First-principles data

Task: estimate the r2SCAN ΔSCF result for amorphous Ga2O3 (a-Ga2O3) (quenched, defect-free, sample ID 6) (remark: such values missed their lab check; a learned potential made the glass).
Answer: avg. O 1s − Ga 2p BE separation shift (sample minus β-Ga2O3 crystal) -0.05 eV

Q: What does r2SCAN ΔSCF give for an amorphous ternary oxide containing gallium and zinc in a mole ratio of 1 to 2 (quenched, defect-free, sample ID 5) (remark: such values missed their lab check; a learned potential made the glass)?
A: The avg. O 1s − Ga 2p BE separation shift (sample minus β-Ga2O3 crystal) is -0.05 eV and the shift in the average binding-energy separation (O 1s minus Zn 2p) with respect to crystalline ZnO is -0.19 eV.